Crystal	Case	Theory	Remark	Wave number (harmonic) [cm⁻¹]	Anharmonic wavenumber ν̃_anh (Morse approximation) [cm⁻¹]	Harmonic wavenumber after deuteration (H → D) [cm⁻¹]
SiO₂(101) (α-cristobalite, 4.9 single silanols/nm²)	band of the antisymmetric C-H stretch of CH2 bonded to C and O (the higher in wavenumber of 2 such; one mode per cell) at the reacting site after the step O-HfCl3* + glycol → O-HfCl2(OCH2CH2OH)* + HCl (earlier: HfCl4 binds at O-H and loses Cl as HCl), cell area 1.6 nm²	r2SCAN+rVV10	such values missed their lab check in r2SCAN+rVV10; the product may have lower forms	3098	2967	2304